Relaxed structures from a DFT study of atomic O adsorbed on Mo(321) precovered with 9.0 CO per nm²

They can include metastable forms and reference structures, such as a clean host or a free molecule. Learned potentials proposed many of the starting structures, and made any amorphous part.

A slab (C10Mo66O11), relaxed in rev-vdW-DF2 with the first 30 atoms held:
87
Lattice="9.9571 0 0 -1.9914 11.1768 0 0 0 25" pbc="T T F"
Mo 0 0 6
Mo 7.966 1.863 6
Mo 5.974 3.726 6
Mo 3.983 5.588 6
Mo 1.991 7.451 6
Mo 0 9.314 6
Mo 2.987 0.532 6.841
Mo 0.996 2.395 6.841
Mo 8.961 4.258 6.841
Mo 6.97 6.121 6.841
Mo 4.978 7.983 6.841
Mo 2.987 9.846 6.841
Mo 5.974 1.065 7.683
Mo 3.983 2.927 7.683
Mo 1.991 4.79 7.683
Mo 0 6.653 7.683
Mo 7.966 8.516 7.683
Mo 5.974 10.379 7.683
Mo 8.961 1.597 8.525
Mo 6.97 3.46 8.525
Mo 4.978 5.322 8.525
Mo 2.987 7.185 8.525
Mo 0.996 9.048 8.525
Mo -0.996 10.911 8.525
Mo 3.983 0.266 9.366
Mo 1.991 2.129 9.366
Mo 0 3.992 9.366
Mo 7.966 5.854 9.366
Mo 5.974 7.717 9.366
Mo 3.983 9.58 9.366
Mo 6.969 0.797 10.171
Mo 4.978 2.659 10.186
Mo 2.984 4.516 10.206
Mo 0.997 6.373 10.201
Mo -0.988 8.233 10.181
Mo 6.969 10.094 10.181
Mo 0.023 1.336 11.024
Mo 8.004 3.201 11.036
Mo 6.017 5.024 11.04
Mo 0.023 10.653 11.029
Mo 4.009 6.904 11.084
Mo 2.033 8.787 11.07
Mo 5.015 0.009 11.898
Mo 3.015 1.82 11.905
Mo 1.044 3.674 11.936
Mo 6.987 7.414 11.911
Mo 5.002 9.32 11.918
Mo -0.979 5.583 11.951
Mo 8.098 0.459 12.665
Mo 6.102 2.289 12.692
Mo 4.072 4.137 12.731
Mo 0.096 7.967 12.654
Mo 8.039 9.745 12.658
Mo 2.041 6.015 12.753
Mo 4.936 6.662 13.54
Mo 0.963 1.043 13.65
Mo 8.96 2.982 13.648
Mo 2.946 8.567 13.596
Mo 6.856 4.809 13.692
Mo 1.058 10.407 13.716
C 7.376 10.961 14.348
C 7.4 1.704 14.403
Mo 3.771 1.836 14.442
C 5.342 3.45 14.397
C 3.333 5.33 14.37
C 1.413 7.31 14.381
Mo 7.934 7.392 14.437
C -0.596 9.234 14.428
Mo 5.918 0.011 14.467
Mo -0.116 5.713 14.486
Mo 5.703 9.283 14.467
Mo 1.813 3.715 14.592
O 4.357 7.968 15
C 1.716 1.521 15.378
C -0.394 3.663 15.352
C 6.693 5.82 15.375
C 2.064 10.448 15.418
O 6.93 10.526 15.488
O 7.07 1.321 15.582
O 4.994 3.073 15.573
O 3.054 5.077 15.594
O 1.03 7.047 15.58
O -0.999 8.822 15.561
O 0.241 4.292 16.238
O 2.427 1.968 16.293
O 6.858 6.585 16.311
O 2.859 10.587 16.349

A slab (C10Mo66O11), relaxed in rev-vdW-DF2 with the first 30 atoms held:
87
Lattice="9.9571 0 0 -1.9914 11.1768 0 0 0 25" pbc="T T F"
Mo 0 0 6
Mo 7.966 1.863 6
Mo 5.974 3.726 6
Mo 3.983 5.588 6
Mo 1.991 7.451 6
Mo 0 9.314 6
Mo 2.987 0.532 6.841
Mo 0.996 2.395 6.841
Mo 8.961 4.258 6.841
Mo 6.97 6.121 6.841
Mo 4.978 7.983 6.841
Mo 2.987 9.846 6.841
Mo 5.974 1.065 7.683
Mo 3.983 2.927 7.683
Mo 1.991 4.79 7.683
Mo 0 6.653 7.683
Mo 7.966 8.516 7.683
Mo 5.974 10.379 7.683
Mo 8.961 1.597 8.525
Mo 6.97 3.46 8.525
Mo 4.978 5.322 8.525
Mo 2.987 7.185 8.525
Mo 0.996 9.048 8.525
Mo -0.996 10.911 8.525
Mo 3.983 0.266 9.366
Mo 1.991 2.129 9.366
Mo 0 3.992 9.366
Mo 7.966 5.854 9.366
Mo 5.974 7.717 9.366
Mo 3.983 9.58 9.366
Mo 6.989 0.764 10.195
Mo 4.976 2.657 10.181
Mo 2.972 4.538 10.2
Mo 0.988 6.394 10.2
Mo -0.98 8.242 10.203
Mo 6.993 10.102 10.194
Mo 0.044 1.315 11.035
Mo 3.985 6.904 11.037
Mo 8.02 3.178 11.055
Mo 6.015 5.053 11.064
Mo 2.02 8.767 11.054
Mo 0.041 10.631 11.096
Mo -0.959 5.576 11.839
Mo 3.006 1.874 11.887
Mo 1.044 3.718 11.919
Mo 7.013 7.427 11.913
Mo 4.977 9.239 11.941
Mo 2.984 11.161 11.904
Mo 6.045 2.361 12.623
Mo 7.979 0.442 12.692
Mo 4.013 4.186 12.688
Mo 7.968 9.764 12.702
Mo 2.056 6.143 12.751
Mo 0.083 7.931 12.845
Mo 6.923 4.717 13.55
Mo 1.043 10.384 13.491
Mo 8.917 2.812 13.552
Mo 4.969 6.569 13.646
Mo 3.103 8.591 13.633
Mo 1.009 1.036 13.676
Mo 7.858 7.145 14.297
Mo 3.961 11.088 14.312
Mo 4.016 1.71 14.379
C 5.295 3.563 14.383
Mo -0.223 5.215 14.359
Mo 1.916 3.777 14.508
C 3.258 5.588 14.45
Mo 6.044 9.165 14.495
C 7.535 1.644 14.571
C 7.688 10.783 14.593
C -0.062 8.666 14.736
C 5.873 7.037 15.313
O 4.081 9.335 15.258
C 1.145 1.904 15.441
O 4.971 3.186 15.563
O 2.98 5.112 15.624
O 7.027 1.288 15.652
C 8.438 4.401 15.691
O 7.129 10.549 15.695
O -0.029 9.126 15.831
C 3.874 0.474 16
C 0.405 6.117 16.088
O 6.599 7.652 16.147
O 1.317 2.586 16.424
O 7.817 4.058 16.625
O 1.854 11.091 17.013
O 0.709 6.565 17.104

A slab (C10Mo66O11), relaxed in rev-vdW-DF2 with the first 30 atoms held:
87
Lattice="9.9571 0 0 -1.9914 11.1768 0 0 0 25" pbc="T T F"
Mo 0 0 6
Mo 7.966 1.863 6
Mo 5.974 3.726 6
Mo 3.983 5.588 6
Mo 1.991 7.451 6
Mo 0 9.314 6
Mo 2.987 0.532 6.841
Mo 0.996 2.395 6.841
Mo 8.961 4.258 6.841
Mo 6.97 6.121 6.841
Mo 4.978 7.983 6.841
Mo 2.987 9.846 6.841
Mo 5.974 1.065 7.683
Mo 3.983 2.927 7.683
Mo 1.991 4.79 7.683
Mo 0 6.653 7.683
Mo 7.966 8.516 7.683
Mo 5.974 10.379 7.683
Mo 8.961 1.597 8.525
Mo 6.97 3.46 8.525
Mo 4.978 5.322 8.525
Mo 2.987 7.185 8.525
Mo 0.996 9.048 8.525
Mo -0.996 10.911 8.525
Mo 3.983 0.266 9.366
Mo 1.991 2.129 9.366
Mo 0 3.992 9.366
Mo 7.966 5.854 9.366
Mo 5.974 7.717 9.366
Mo 3.983 9.58 9.366
Mo 6.974 0.772 10.182
Mo 5.007 2.659 10.185
Mo 3.006 4.507 10.193
Mo 0.995 6.388 10.197
Mo -0.999 8.264 10.189
Mo 6.955 10.112 10.198
Mo 0.017 1.324 11.016
Mo 0 10.629 11.012
Mo 8.011 3.183 11.094
Mo 6.017 5.054 11.058
Mo 4.037 6.902 11.061
Mo 2.021 8.774 11.08
Mo 2.99 1.828 11.923
Mo 1.016 3.714 11.925
Mo -0.967 5.603 11.869
Mo 7.024 7.425 11.906
Mo 4.986 9.296 11.927
Mo 2.997 11.168 11.875
Mo 5.991 2.286 12.681
Mo 4.066 4.152 12.676
Mo 2.099 6.045 12.694
Mo 0.015 7.926 12.724
Mo 7.977 9.85 12.701
Mo 8.01 0.498 12.815
Mo 1.058 1.113 13.548
Mo 8.999 2.956 13.487
Mo 2.854 8.521 13.527
Mo 6.982 4.779 13.679
Mo 4.936 6.664 13.675
Mo 0.918 10.357 13.65
Mo 5.89 9.089 14.321
Mo 4.089 1.741 14.42
C 3.452 5.269 14.414
Mo -0.022 5.425 14.385
C 1.292 7.249 14.377
C -0.768 9.358 14.442
Mo 3.798 10.852 14.433
C 5.67 3.401 14.53
Mo 1.917 3.717 14.502
Mo 7.872 7.524 14.501
C 7.976 1.204 14.702
C 1.208 1.821 15.39
C 6.977 5.713 15.414
C 1.719 10.87 15.359
C 4.399 7.271 15.534
O 5.127 3.08 15.631
O 3.076 4.945 15.615
O 0.959 6.92 15.572
O -1.147 8.964 15.619
O 4.984 9.998 15.712
O 8.006 1.612 15.813
C -0.561 4.463 16.122
O 4.355 0.315 16.232
O 1.505 2.476 16.374
O 7.156 6.406 16.395
O 4.074 7.404 16.637
O 9.135 4.055 17.165

A slab (C10Mo66O11), relaxed in rev-vdW-DF2 with the first 30 atoms held:
87
Lattice="9.9571 0 0 -1.9914 11.1768 0 0 0 25" pbc="T T F"
Mo 0 0 6
Mo 7.966 1.863 6
Mo 5.974 3.726 6
Mo 3.983 5.588 6
Mo 1.991 7.451 6
Mo 0 9.314 6
Mo 2.987 0.532 6.841
Mo 0.996 2.395 6.841
Mo 8.961 4.258 6.841
Mo 6.97 6.121 6.841
Mo 4.978 7.983 6.841
Mo 2.987 9.846 6.841
Mo 5.974 1.065 7.683
Mo 3.983 2.927 7.683
Mo 1.991 4.79 7.683
Mo 0 6.653 7.683
Mo 7.966 8.516 7.683
Mo 5.974 10.379 7.683
Mo 8.961 1.597 8.525
Mo 6.97 3.46 8.525
Mo 4.978 5.322 8.525
Mo 2.987 7.185 8.525
Mo 0.996 9.048 8.525
Mo -0.996 10.911 8.525
Mo 3.983 0.266 9.366
Mo 1.991 2.129 9.366
Mo 0 3.992 9.366
Mo 7.966 5.854 9.366
Mo 5.974 7.717 9.366
Mo 3.983 9.58 9.366
Mo 6.984 0.803 10.187
Mo 4.987 2.652 10.187
Mo 3.001 4.513 10.215
Mo 0.995 6.385 10.211
Mo -1.002 8.241 10.19
Mo 6.989 10.107 10.194
Mo 7.982 3.199 11.031
Mo 2.021 8.748 11.033
Mo 0.027 1.345 11.054
Mo 6.027 5.051 11.084
Mo 4.021 6.897 11.053
Mo 0.03 10.629 11.062
Mo 4.992 9.311 11.85
Mo 4.968 0.002 11.919
Mo 2.972 1.839 11.917
Mo 0.999 3.725 11.882
Mo -0.978 5.561 11.947
Mo 6.968 7.469 11.864
Mo 8.051 0.456 12.624
Mo 6.037 2.35 12.702
Mo 4.033 4.208 12.693
Mo 1.983 6.114 12.721
Mo -0.027 8.005 12.72
Mo 8.014 9.845 12.74
Mo 2.966 8.532 13.523
Mo 1.076 10.325 13.527
Mo 1.037 0.987 13.556
Mo 9.012 2.909 13.642
Mo 6.924 4.868 13.64
Mo 4.863 6.6 13.56
Mo 1.938 3.68 14.305
Mo 7.832 7.174 14.342
Mo 5.934 9.072 14.347
C 7.498 1.611 14.413
C 1.254 7.641 14.438
Mo 4.005 11.068 14.422
Mo 3.84 1.712 14.473
C 3.247 5.262 14.537
Mo 0.058 5.665 14.509
C 5.316 3.151 14.63
O 2.36 0.333 14.962
C -0.099 3.504 15.299
O 5.96 3.961 15.344
O 3.846 6.03 15.357
C 7.113 10.222 15.524
O 7.12 1.248 15.582
O 0.974 7.178 15.614
C 3.095 10.043 15.927
C 7.849 6.029 16.028
C 5.595 8.123 16.118
O 0.575 4.152 16.153
C 3.495 2.608 16.272
O 7.706 10.865 16.288
O 2.612 9.555 16.864
O 7.816 5.492 17.057
O 5.378 7.706 17.174
O 3.438 3.079 17.322

A slab (C10Mo66O11), relaxed in rev-vdW-DF2 with the first 30 atoms held:
87
Lattice="9.9571 0 0 -1.9914 11.1768 0 0 0 25" pbc="T T F"
Mo 0 0 6
Mo 7.966 1.863 6
Mo 5.974 3.726 6
Mo 3.983 5.588 6
Mo 1.991 7.451 6
Mo 0 9.314 6
Mo 2.987 0.532 6.841
Mo 0.996 2.395 6.841
Mo 8.961 4.258 6.841
Mo 6.97 6.121 6.841
Mo 4.978 7.983 6.841
Mo 2.987 9.846 6.841
Mo 5.974 1.065 7.683
Mo 3.983 2.927 7.683
Mo 1.991 4.79 7.683
Mo 0 6.653 7.683
Mo 7.966 8.516 7.683
Mo 5.974 10.379 7.683
Mo 8.961 1.597 8.525
Mo 6.97 3.46 8.525
Mo 4.978 5.322 8.525
Mo 2.987 7.185 8.525
Mo 0.996 9.048 8.525
Mo -0.996 10.911 8.525
Mo 3.983 0.266 9.366
Mo 1.991 2.129 9.366
Mo 0 3.992 9.366
Mo 7.966 5.854 9.366
Mo 5.974 7.717 9.366
Mo 3.983 9.58 9.366
Mo 6.992 0.789 10.197
Mo 5.001 2.625 10.201
Mo 2.993 4.512 10.198
Mo 0.984 6.394 10.185
Mo -1.009 8.258 10.198
Mo 6.973 10.111 10.189
Mo 8.002 3.174 11.03
Mo 1.999 8.778 11.02
Mo 0.006 10.634 11.028
Mo 0.042 1.317 11.098
Mo 6.023 5.036 11.059
Mo 4.03 6.905 11.069
Mo 7.006 7.444 11.825
Mo 2.997 1.806 11.928
Mo 1.016 3.727 11.899
Mo -0.951 5.581 11.914
Mo 5.019 9.296 11.913
Mo 3.008 11.12 11.938
Mo 7.998 0.455 12.696
Mo 5.998 2.288 12.723
Mo 4.024 4.161 12.679
Mo 2.022 6.113 12.655
Mo 0.036 7.99 12.722
Mo 8.047 9.834 12.86
Mo 6.914 4.694 13.545
Mo 4.92 6.581 13.548
Mo 1.141 1.118 13.614
Mo 8.976 2.913 13.647
Mo 1.09 10.356 13.57
Mo 2.976 8.452 13.654
Mo 1.989 3.699 14.268
Mo 5.878 8.978 14.284
C 3.33 5.453 14.402
Mo 7.734 7.082 14.359
C 1.239 7.465 14.422
Mo 4.003 1.76 14.476
Mo -0.043 5.612 14.484
C 7.75 1.427 14.571
C 5.591 3.488 14.599
Mo 3.941 11.064 14.586
C 7.917 10.46 14.79
O 2.061 1.962 15.242
C 3.932 8.88 15.315
C 1.761 10.881 15.326
C 9.145 3.734 15.433
O 2.954 5.092 15.571
O 0.974 6.994 15.599
O 7.232 1.166 15.681
O 5.024 3.215 15.68
C 6.483 6.205 15.698
O 7.908 10.85 15.906
C 8.347 7.923 16.129
O 4.719 9.468 16.126
O 4.426 0.303 16.212
O -0.612 4.388 16.426
O 5.891 5.847 16.643
O -1.33 8.314 17.173

A slab (C10Mo66O10), relaxed in rev-vdW-DF2 with the first 30 atoms held:
86
Lattice="9.9571 0 0 -1.9914 11.1768 0 0 0 25" pbc="T T F"
Mo 0 0 6
Mo 7.966 1.863 6
Mo 5.974 3.726 6
Mo 3.983 5.588 6
Mo 1.991 7.451 6
Mo 0 9.314 6
Mo 2.987 0.532 6.841
Mo 0.996 2.395 6.841
Mo 8.961 4.258 6.841
Mo 6.97 6.121 6.841
Mo 4.978 7.983 6.841
Mo 2.987 9.846 6.841
Mo 5.974 1.065 7.683
Mo 3.983 2.927 7.683
Mo 1.991 4.79 7.683
Mo 0 6.653 7.683
Mo 7.966 8.516 7.683
Mo 5.974 10.379 7.683
Mo 8.961 1.597 8.525
Mo 6.97 3.46 8.525
Mo 4.978 5.322 8.525
Mo 2.987 7.185 8.525
Mo 0.996 9.048 8.525
Mo -0.996 10.911 8.525
Mo 3.983 0.266 9.366
Mo 1.991 2.129 9.366
Mo 0 3.992 9.366
Mo 7.966 5.854 9.366
Mo 5.974 7.717 9.366
Mo 3.983 9.58 9.366
Mo 6.962 0.811 10.173
Mo 4.968 2.665 10.198
Mo 2.983 4.505 10.211
Mo 1.014 6.363 10.212
Mo -0.984 8.238 10.179
Mo 6.97 10.108 10.167
Mo 0.027 1.346 11.032
Mo 7.989 3.198 11.045
Mo 0.033 10.639 11.037
Mo 5.997 5.033 11.051
Mo 4.029 6.897 11.065
Mo 2.048 8.77 11.081
Mo 3.021 1.816 11.912
Mo -0.988 5.564 11.928
Mo 7.018 7.441 11.895
Mo 5.013 9.334 11.862
Mo 3.023 11.169 11.918
Mo 1.029 3.672 11.967
Mo 8.086 0.462 12.652
Mo 6.084 2.29 12.716
Mo 4.004 4.181 12.749
Mo 2.009 6.018 12.739
Mo 0.053 7.93 12.656
Mo 8.083 9.788 12.653
Mo 4.944 6.686 13.56
Mo 3.001 8.425 13.569
Mo 1.005 1.037 13.655
Mo 8.931 2.936 13.675
Mo 6.88 4.855 13.671
Mo 1.087 10.315 13.736
Mo 5.818 9.226 14.255
C 7.321 1.681 14.405
Mo 3.784 1.835 14.43
C 5.318 3.494 14.391
Mo -0.038 5.649 14.373
C -0.659 9.259 14.419
C 7.305 11.056 14.402
C 1.367 7.501 14.463
Mo 7.841 7.514 14.483
Mo 3.917 11.084 14.469
Mo 1.768 3.716 14.646
C 3.485 5.637 14.581
C 1.714 1.591 15.37
C -0.409 3.657 15.362
C 6.831 5.774 15.415
C 1.992 10.575 15.468
O 6.908 10.593 15.511
O 6.994 1.279 15.579
O 4.974 3.128 15.566
O 3.01 5.17 15.64
O 0.914 7.083 15.575
O -1.05 8.871 15.581
O 0.228 4.317 16.227
O 2.45 2.071 16.261
O 7.041 6.469 16.391
O 2.778 10.719 16.395
